Sn3AgAu (C2) by PBE → density of electronic states g(E) within roughly 0.2 eV on either side of the Fermi level 0.366 states/eV per atom
GeSi2 (C2/m) by HSEsol → calculated minimum direct band gap 1.168 eV
ordered Sc0.5Ga0.5N (R-3m) by WC → volume per atom 10.4 Å³/atom
Mg7S5Se2 (I-4m2) by SevenNet-l3i5+D3(BJ) (machine-learned potential) → bulk modulus B0 57 GPa